Simulation summary

Task: estimate the r²SCAN+rVV10 result for initially bare bixbyite Y2O3(111) after replacing 9.3 O per nm² with S (1.94 nm² surface cell) (remark: a rebuilt layer, which a real surface needn't reach; from a provisional projection).
Answer: mean ICOHP of the intact back bonds to O before the modification (surface Y bonded to 1 S of the added atoms) -3.65 eV and mean ICOHP of the intact back bonds to O after the modification (surface Y bonded to 1 S of the added atoms) -3.59 eV

Q: What does r²SCAN+rVV10 give for bare TiO2-terminated tetragonal SrTiO3(001) after adsorption of 5.0 HCl per nm² (1.21 nm² surface cell) (remark: a rebuilt layer, which a real surface needn't reach; from a provisional projection)?
A: The mean ICOHP of the intact back bonds to O before the modification (surface Ti bonded to 1 Cl of the added atoms) is -4.90 eV and the mean ICOHP of the intact back bonds to O after the modification (surface Ti bonded to 1 Cl of the added atoms) is -4.66 eV.

Q: What does r²SCAN+rVV10 give for hexagonal La2O3(0001), originally bare, after O-to-Br substitution of 5.8 O per nm² at 2 Br per replaced O (1.20 nm² surface cell) (remark: a rebuilt layer, which a real surface needn't reach; from a provisional projection)?
A: The mean ICOHP of the intact back bonds to O before the modification (lifted surface La bonded to 4 Br of the added atoms) is -3.06 eV and the mean ICOHP of the intact back bonds to O after the modification (lifted surface La bonded to 4 Br of the added atoms) is -4.71 eV.